Computed values

SnAgAu<sub>2</sub> [R3m]; DFT-r2SCAN; D<sub>calc</sub> 12.06 g/cm³; mean nearest-neighbour distance 2.795 Å; a-axis lattice constant 4.579 Å; cell parameter along the c axis 14.11 Å; avg. NN distance at the Ag site (7 neighbors) 2.813 Å
Ti6CoPd [Pm-3]; DFT-PBEsol; E<sub>f</sub> -0.26 eV per atom
ZrRhPdAg [Pmmm]; PET-OMat-S (machine-learned potential); E<sub>f</sub> -0.57 eV per atom
Hf3Ir4Si4 [Immm]; vdW-DF2; average volume per atom 16.8 Å^3/atom
Au<sub>5</sub>Mo [P-62m], +2% biaxial strain in the (0001) plane, other dimensions held; DFT-PBEsol; magnetic moment 0.14 μ_B/atom
InAg<sub>2</sub>F<sub>5</sub> [Cmcm], -0.5% biaxial strain in the (010) plane; DFT-r2SCAN; a-axis lattice constant 4.211 Å; unit-cell edge length b 12.64 Å; cell parameter along the c axis 10.32 Å; D<sub>calc</sub> 5.145 g/cm³; mean nearest-neighbour distance 2.131 Å; shortest F–neighbor distance in the first coordination shell 2.043 Å
VW<sub>3</sub>Se<sub>8</sub> [P-6m2], -0.8% biaxial strain in the (10-10) plane; PBEsol+DMFT; largest persistent d-electron local moment in the paramagnet 0.572 Bohr magnetons; largest instantaneous d-shell magnetic moment 1.880 Bohr magnetons; quasiparticle mass enhancement 1/Z 1.514
Zn<sub>2</sub>CuMgSe<sub>4</sub> [I-42m]; DFT-r2SCAN; a-axis lattice constant 5.646 Å; cell parameter along the c axis 11.54 Å; D<sub>calc</sub> 4.825 g/cm³; mean nearest-neighbour distance 2.431 Å
PtZr<sub>2</sub>HfTe<sub>8</sub> [P2/m]; rev-vdW-DF2; E<sub>f</sub> -0.69 eV per atom
Co4PdMn [Cm]; PBEsol+DMFT; largest persistent d-electron local moment in the paramagnet 2.107 Bohr magnetons; largest instantaneous d-shell magnetic moment 2.816 Bohr magnetons; quasiparticle mass enhancement 1/Z 2.514
GeS2 [P42/nmc]; r2SCAN+D3(BJ); calculated direct gap E<sub>g</sub>,dir 1.772 eV
Zr3SnN [Cmcm]; DFT (LDA); DOS within ~0.2 eV of E<sub>F</sub> 0.471 states/eV per atom